Simulation summary

Formula & Space group & System & Functional & Remark & Surface energy [J/m2] & lab value \\
\hline
Co2Ge (dicobalt germanide) & P4/nmm & (001)-oriented surface, 17.5 Å thick & HSE06 & doubtful: it includes the strain energy of another functional's geometry & 1.19 & - \\
Ca3PdCu & P2_1/m & (010)-oriented surface, 6.3 Å thick & r2SCAN+SOC & doubtful: it includes the strain energy of another functional's geometry & 0.73 & - \\
PtPd2Al & I4/mcm & (101)-oriented surface, 6.7 Å thick & r²SCAN & - & 1.63 & - \\
MgZn3S3Se & P3m1 & (11-20)-oriented surface, 5.8 Å thick & r²SCAN & - & 0.54 & - \\
Ni (nickel) & R-3m & (0001)-oriented surface, 12.0 Å thick & HISS & doubtful: it includes the strain energy of another functional's geometry & 1.20 & Ni (Fm-3m): mean surface energy 1.82 J/m² \\
Zr2CoGe2 & C2/m & (010)-oriented surface, 3.9 Å thick & PBEsol & - & 2.16 & - \\
RuRh2 & I4/mmm & (001) surface, 11.3 Å film & HSE06 & doubtful: it includes the strain energy of another functional's geometry & 2.50 & - \\
BaPt4Si4 & I4/m & (100)-oriented surface, 16.9 Å thick & r2SCAN+SOC & doubtful: it includes the strain energy of another functional's geometry & 1.27 & - \\